Simulation summary

When Mg cluster with 6 atoms on Pt(111) (lowest-energy 2D structure, lying flat) is calculated with r2SCAN+rVV10 (remark: the program warned about an electronic state), the shortest Mg-Mg bond length in the cluster is 3.16 Å, the shortest bond length to surface Pt is 2.52 Å, the qB(cluster) is 7.39 e, the ms of the cluster (Hirshfeld, net) is 0.0 μ_B and the adhesion energy of the cluster to the support, without cluster relaxation energy (positive = attractive) is 17.78 eV.

When Pd in Fm-3m (in tension along [100], other stresses relaxed) is calculated with r2SCAN meta-GGA (remark: a lower, probably false magnetic state was set aside; past the first instability in r2SCAN), the spacing of the Pd-Pd neighbours stretched most by the load at 37.5% strain in tension is 3.245 Å, the spacing of the Pd-Pd neighbours stretched most by the load at 40% strain in tension is 3.284 Å, the spacing of the Pd-Pd neighbours stretched most by the load at 42.5% strain in tension is 3.324 Å and the spacing of the Pd-Pd neighbours stretched most by the load at 45% strain in tension is 3.364 Å.